DFT results

Calculations on the aqueous cleavage of the Al-O bond of Al(OH)2(H2O)-OAl(OH)2(H2O) (a cluster model of Al2O3) by acid hydrolysis with H3O⁺ (3 further explicit waters, etchant at 1 mol/L, hydrolysis) with ωB97M-V/C-PCM//B3LYP-D4 (remark: this method missed its lab check; the change with temperature is unreliable; the metal has fewer neighbors than in many solids, so may react far more easily than its film; the metal may hold too few waters; ωB97M-V's barriers on metals are below measured ones; forms with a further bridge, which can be much lower, were left out) yield a log10 of the Eyring rate per bond in s⁻¹ (80 °C, 1 mol/L of etchant) of 2.1 and a log10 of the Eyring rate per bond in s⁻¹ (160 °C, 1 mol/L of etchant) of 3.7.
Calculations on rutile TiO2 with 1 Y for Ti and 1 Sb for Ti in 8 formula units (lowest arrangement found, stress-free, space group C2/m) with DD-PBE0 on r2SCAN+rVV10 geometries (remark: not checked against measurements) yield a computed band gap of 3.65 eV.
With HSE06, we obtain for an interstitial P atom in GeAsSe (Pnna, orthorhombic) (with the pure elements as reservoirs) (remark: a lower state may be missing; the guest may have taken a host atom's site; not checked against measurements) a formation energy with Fermi level at valence band top (charge +3) of 0.37 eV and a formation energy with Fermi level at valence band top (charge +2) of 0.59 eV.
With PBEsol, we obtain for the band of the bend of OH bonded to Si (mixed with the Si-O stretch of OH bonded to Si; motion of the slab's own bonds; the 4th highest in wavenumber of 4 such; 3 modes per cell) on a-SiO$_2$ (4.1 OH/nm²) (1.5 nm² cell) (remark: not checked against measurements; one small patch, and a learned potential made the glass; less sure, as it couples to atoms that were held) an infrared intensity (per cell, field normal to the surface) of 110 km/mol.
With HSE06 on r2SCAN geometries, we obtain for an O atom (bonded to 3 Ga; 3.99 Å from the defect) at an O vacancy (charge 0; the missing O was bonded to 3 Ga; nearest metals Ga at 1.5 Å, Ga at 1.6 Å, Ga at 2.2 Å, Ga at 3.5 Å and Ga at 3.9 Å) in amorphous In-Ga mixed oxide with a molar In-to-Ga ratio of 1:5 (remark: such values missed their lab check; a learned potential made the glass) a quadrupole coupling C_Q of ¹⁷O of 5.23 MHz.
Calculations on an In atom (bonded to 6 O; 2.61 Å from the defect) at an O vacancy holding two H (charge +2; as one H on metal and a hydroxyl; the missing O was bonded to 2 Ga and 1 Zn; nearest metals Ga at 2.0 Å, Zn at 2.1 Å, Ga at 2.5 Å, Ga at 3.1 Å and In at 3.4 Å) in a-InGaZnO$_4$ with r2SCAN (remark: not checked against measurements; a learned potential made the glass; without the cell's charged background, about 0.2 eV higher per unit of positive charge; with the core hole its sign may differ) yield an initial-state In 1s binding-energy shift (relative to its element's mean in the defect-free film) of 0.30 eV and an initial-state In 1s binding-energy shift (relative to the same atom without the defect) of 0.08 eV.
With r2SCAN-D4//ωB97X-D3(BJ), we obtain for the gas-phase dissociation TeEtF → TeF + C2H5 (remark: not checked against measurements) a bond dissociation energy at 0 K of 2.05 eV.
Calculations on Pd$_5$B$_2$ (C2/c, monoclinic) with RPBE//rev-vdW-DF2 (remark: not checked against measurements; counts from a falsely ferromagnetic state of an element) yield a harmonic free energy of formation at 200 °C of -0.282 eV/atom, a harmonic free energy of formation at 300 °C of -0.286 eV/atom and a harmonic free energy of formation at 400 °C of -0.290 eV/atom.
With PBEsol + Boltzmann transport, we obtain for Ti2SnC MAX phase (P63/mmc) (remark: the same calculation in r2SCAN missed its lab check) an electron mean free path at 295 K, as ρλ over the phonon-limited resistivity (along a) of 10.0 nm, an electron mean free path at 295 K, as ρλ over the phonon-limited resistivity (along c) of 10.6 nm, a current-weighted electron mean free path at 295 K (along a) of 10.8 nm and a current-weighted electron mean free path at 295 K (along c) of 11.2 nm.
Calculations on one CO2 molecule in a-SiCN:H with 21 at.% H (modeled as Si$_{46}$N$_{32}$C$_{26}$H$_{28}$) (at one cell's bottleneck, in a ring of 10 Si, 6 C and 4 N atoms, centred 1.66 Å from the nearest atom of the undisturbed glass, closest contact O to H 2.18 Å, at the transition state) with r2SCAN+rVV10 (remark: the glass is a bond-switching model; for the intact gas, which may also react with the glass) yield a harmonic wavenumber of the guest with the glass held still (highest mode) of 2410 cm-1, a harmonic wavenumber of the guest with the glass held still (2nd highest mode) of 1350 cm-1, a harmonic wavenumber of the guest with the glass held still (3rd highest mode) of 620 cm-1, a harmonic wavenumber of the guest with the glass held still (4th highest mode) of 610 cm-1, a harmonic wavenumber of the guest with the glass held still (5th highest mode) of 260 cm-1 and a harmonic wavenumber of the guest with the glass held still (6th highest mode) of 140 cm-1.
With rev-vdW-DF2 on r2SCAN+rVV10 geometries, we obtain for single Al atom on unsupported 1H-phase MoS$_2$ monolayer with a pore left by removing one Mo and its full shell of six S (remark: the same calculation in r2SCAN+rVV10 missed its lab check; the empty opening is metastable) a binding energy (at its deepest site, against the free atom, positive if bound) of 6.65 eV and an energy relative to an adatom on the pristine sheet (at its deepest site) of -5.15 eV.
Calculations on gaseous Hf(OC6H5)Cl3 with ωB97X-D3(BJ) yield a dipole moment of 2.77 D.
With PBEsol, we obtain for Hf$_{0.5}$Zr$_{0.5}$O$_2$:Sc,Ta (12.5 and 12.5 cat%, respectively) in the monoclinic P21/c phase (stress-free, one quasi-random Hf12Zr12Sc4Ta4O64 cell) (remark: not checked against measurements) a mean optical permittivity of 5.23.
Calculations on an isolated pair of neutral O and V atoms (lowest electronic state found, head-on collision, by centre-of-mass energy) with scalar-relativistic Hartree-Fock (remark: not checked against measurements) yield a distance of closest approach (at 1 eV) of 1.316 Å, a distance of closest approach (at 3 eV) of 1.252 Å, a distance of closest approach (at 10 eV) of 1.118 Å, a distance of closest approach (at 30 eV) of 0.940 Å, a distance of closest approach (at 100 eV) of 0.732 Å and a distance of closest approach (at 300 eV) of 0.557 Å.
With HSE06 on r2SCAN+rVV10 geometries, we obtain for Si-substituted Pbca Hf$_{0.5}$Zr$_{0.5}$O$_2$ (antipolar orthorhombic), Si/(all cations) = 9.38% (stress-free, one quasi-random Zr15Hf14Si3O64 cell) (remark: not checked against measurements) a highest filled level relative to the polar Pca21 phase's (aligned at the anions) of 0.17 eV and a lowest empty level relative to the polar Pca21 phase's (aligned at the anions) of -0.14 eV.
With r2SCAN on HSE06 geometries, we obtain for a P vacancy in InP (charge +2, spin 1/2, about C3v symmetry, nucleus: P with 4 In at 2.51 to 2.59 Å, 2.51 Å from the atom with the most spin, mean of 6 alike) (remark: this charge is never the stable one; the isotropic part lacks core polarization) an isotropic ³¹P hyperfine coupling a of 10.3 MHz and an axial ³¹P hyperfine coupling b (A∥ = a + 2b) of 5.36 MHz.
With RPBE, we obtain for the coincidence interface of Mo(110) with TiN(001) (matched at 12:10 surface cells, rotated by 26.2°, TiN strained by -1.9% and -4.1%) (remark: the same calculation in r2SCAN missed its lab check; an idealized interface; the partner is strained, as a thick film wouldn't be) a work of adhesion of 1.59 J/m² and a work of separation (each face keeping its interfacial atoms) of 2.26 J/m².
Calculations on Al(CH$_3$)Cl$_2$* → Al(CH$_3$)Cl* + Cl* on Ru(0001) with optB88-vdW//rev-vdW-DF2 (remark: this method puts whole depositions too far uphill; a bond is so stretched that an adsorbate may be little more than its pieces) yield a reaction energy (each species adsorbed separately) of -0.15 eV.
Calculations on an inhibitor layer of trimethoxy(phenyl)silane (bound by SiPh(OMe)3 + H* → SiC8H11O2* + CH4O) on amorphous Si$_3$N$_4$ with 4.3 NH$_2$ and 4.3 NH per 100 Å² of surface (1.16 nm² cell, 0.9 molecules per nm²) with r2SCAN+rVV10 (remark: one patch of a glass that a learned potential made; the slab has a lower form; this layer may not form) yield a mean length of the Si-N bonds to the surface of 1.68 Å, a mean Bader charge of a molecule's largest adsorbed fragment of 0.76 e and a change in the cell's dipole moment from the uninhibited surface (positive if its positive end points outward) of -0.04 e Å.
Calculations on the gas-phase ion-pair formation e⁻ + FeH2(CO)2 → FeH(CO)2⁺ + H⁻ + e⁻ with B2GP-PLYP-D3(BJ)//ωB97X-D3(BJ) (remark: not checked against measurements; a ground state's spin is unsure; spin-contaminated; a structure keeps a stray imaginary mode) yield a thermochemical threshold energy at 0 K of 9.39 eV.
With RPBE//rev-vdW-DF2, we obtain for the reaction cyclo[CCHCHCHCHCH]* → cyclo[CCCHCHCHCH]* + H* on Si-terminated hexagonal MoSi2(10-11) an activation barrier from the adsorbed reactant of 1.24 eV.
With PBEsol + Boltzmann transport with a constant mean free path, we obtain for Sr$_3$In$_{11}$ (Immm, orthorhombic) (r2SCAN structure, axes a < b < c) (remark: not checked against measurements) a transverse orbital magnetoresistance Δρ/ρ (averaged over three axes, with field times mean free path at 100 T nm) of 6.6 %, a transverse orbital magnetoresistance Δρ/ρ (averaged over three axes, with field times mean free path at 1000 T nm) of 120 %, a longitudinal orbital magnetoresistance Δρ/ρ (averaged over three axes, with field times mean free path at 100 T nm) of 3.5 % and a longitudinal orbital magnetoresistance Δρ/ρ (averaged over three axes, with field times mean free path at 1000 T nm) of 45 %.
Calculations on an O atom (bonded to 3 Ga; 1.97 Å from the defect) at interstitial H (charge +1; as a hydroxyl; nearest metals Ga at 2.4 Å, Ga at 2.4 Å, Ga at 2.7 Å, Ga at 2.8 Å and Ga at 3.0 Å) in amorphous In-Ga mixed oxide with a molar In-to-Ga ratio of 1:2 with HSE06 on r2SCAN geometries (remark: such values missed their lab check; a learned potential made the glass; includes a lasting rearrangement of the glass) yield a quadrupole coupling C_Q of ¹⁷O of 5.69 MHz.
With r2SCAN, we obtain for a Cl atom occupying an As lattice site in CuAu-ordered Ga$_{0.5}$Al$_{0.5}$As (an ordered alloy) a distance from the Cl atom to its nearest neighbour, Al (charge +2) of 2.44 Å, a displacement of the Cl atom from the lattice site (charge +2) of 0.24 Å, a distance from the Cl atom to its nearest neighbour, Al (charge 0) of 2.31 Å, a displacement of the Cl atom from the lattice site (charge 0) of 1.05 Å, a distance from the Cl atom to its nearest neighbour, Al (charge -1) of 2.30 Å and a displacement of the Cl atom from the lattice site (charge -1) of 1.12 Å.